Simulation summary

We ran LAK on r²SCAN geometries on an O atom (bonded to 4 In; 3.85 Å from the defect) at an O vacancy holding one H (charge +1; as H on metal; the missing O was bonded to 3 In and 1 Zn; nearest metals In at 2.0 Å, Zn at 2.3 Å, In at 2.4 Å, In at 2.5 Å and Zn at 2.8 Å) in amorphous In-Ga-Zn oxide (In:Ga:Zn = 2:1:3) (remark: such values missed their lab check; a learned potential made the glass) and found that its ¹⁷O quadrupole coupling C_Q (eQV_zz/h) is -2.34 MHz.
When an O atom (neighbours Ga at 1.80 Å (which has 4 O), Zn at 1.90 Å (4 O), Zn at 1.98 Å (4 O); 3.23 Å from the defect) at an O vacancy holding one H (charge +1; as H on metal; the missing O was bonded to 2 Ga and 1 Zn; nearest metals Ga at 2.1 Å, Zn at 2.3 Å, Ga at 2.4 Å, Ga at 3.0 Å and Zn at 3.2 Å) in amorphous Ga-Zn oxide (Ga:Zn = 1:2) is calculated with LAK on r²SCAN geometries (remark: such values missed their lab check; a learned potential made the glass; includes a lasting rearrangement of the glass), the ¹⁷O quadrupole coupling C_Q (eQV_zz/h) is 3.18 MHz and the ηQ is 0.62.